Computed values

According to PBEsol, LaMn2GeSi (I4mm) (spins alternating (100) planes) has a net spin moment of 0.00 μB per atom.

At the PBEsol level, Zr2Fe2In (P4/mbm) shows a net spin moment of 0.51 μB per atom.

At the r²SCAN level, CrPt6Al (P4/mmm) (same cell size and shape as CrPt6In) shows a net spin moment of 0.38 μB per atom.

At the HSE06 level, CaCrRh2 (P4/mmm) shows a net spin moment of 0.72 μB per atom.

According to r²SCAN, MnRu5Si4 (P4/mmm) (remark: not the ground state) has a net spin moment of 0.38 μB per atom.

According to WC, Pt2Cu2Mn (R-3m) (remark: not the ground state) has a net spin moment of 0.75 μB per atom.

At the vdW-DF level, MoCo3Pt4 (I4/mmm) shows a net spin moment of 0.69 μB per atom.

According to r²SCAN, ReCoIn (I4mm) has a net spin moment of 0.27 μB per atom.

At the mTASK level, Bi2RuScO6 (P4/mmm) shows a net spin moment of 0.12 μB per atom.

At the MS1 level, NaMoTl2F6 (Fm-3m) shows a net spin moment of 0.30 μB per atom.

According to HSE06, Rh5PtNi4 (P3m1) (remark: doubtful: the cells may be in different spin or electronic states, so their differences needn't come from the stated change) has a net spin moment of 0.79 μB per atom.

At the PBEsol level, CoPd3Fe3 (R3m) shows a net spin moment of 1.57 μB per atom.